DFT-PBE predicts that FePtAs in P-62m, no. 189 (-2.4% biaxial strain in the (0001) plane) has a V/N of 14.9 Å³/atom. PBE+D3(BJ) predicts that WS2 in P63/mmc, no. 194 (-1% biaxial strain in the (0001) plane) has a lattice constant a of 3.122 Å, a c-axis lattice parameter of 12.17 Å, a theoretical density of 8.015 g/cm^3, an average nearest-neighbor distance of 2.401 Å, a min. W–1NN distance of 2.401 Å and a longest W–neighbour distance in the first coordination sphere of 2.401 Å. Experimentally, unstrained WS2 (2H, P63/mmc) has a = 3.154 Å. Experimentally, unstrained WS2 (P63/mmc) has a density of 7.51 g/cm³. DFT-r2SCAN predicts that NbMoN2 in P-6m2, no. 187 (at 10 GPa) has a calculated E_gap of 0.00 eV. PET-OMAD-S (machine-learned potential) gives Au4InAg in R3, no. 146 a heat of formation of -0.10 eV atom⁻¹.